Computed values

Crystal, Symmetry, Case, Functional, Result, lab value
Rb3CuS2, R-3c, -, r²SCAN+rVV10, principal component of the electric field gradient at the copper nucleus -11.18 10²¹ V/m²; Cu quadrupolar asymmetry parameter ηQ 0.00; nuclear quadrupole resonance (NQR) frequency of copper-63 29.74 MHz; ⁶³Cu nuclear quadrupole coupling constant (NQCC) 59.48 MHz, -
Mo3SiP2, P-6m2, -, r2SCAN, magnetic moment per atom 0.00 Bohr magnetons per atom, -
ZnBa2S3, Pnma, -, r2SCAN, theoretical density 4.49 g/cm^3; decomposition energy (negative if stable) -15 meV atom⁻¹; cohesive energy of the solid 4.35 eV/atom, "density 4.52 g/cm³ (orthorhombic, calculated from lattice parameters)"
zirconium(IV) oxide, P21/m, -, r²SCAN+rVV10, magnetic moment per atom 0.00 Bohr magnetons per atom, -
TiNd2O2S3, C2/m, -, r2SCAN, theoretical density 4.87 g/cm^3, -
GaAgSr2I, R3m, -, PBEsol, magnetic moment per atom 0.00 Bohr magnetons per atom, -
Zn2SnGeAs4, I-4, start: HSE06, GW (G₀W₀@HSE06), calculated band gap 1.04 eV, -
Sn3RhPO4, R3, -, r²SCAN+rVV10, formation energy -1.61 eV/atom, -